DFT results

| compound | space group | theory | near-Fermi-level density of states (DOS, window half-width ≈ 0.4 eV) [states/eV per atom] |
|---|---|---|---|
| ordered Cu3In0.5Ga0.5 | No. 187 | hybrid DFT (HSE06) | 0.249 |